crystal, symmetry, case, theory, remark, result
trigonal La₃Pd₆Zn₂Al(10-10), No. 164, 9.8 Å slab, WC, -, electron work function 3.08 eV
cubic NiCuZnAl(110), No. 216, 8.2 Å slab, DFT (LDA), doubtful: it includes the strain energy of another functional's geometry, surface energy 1.97 J/m²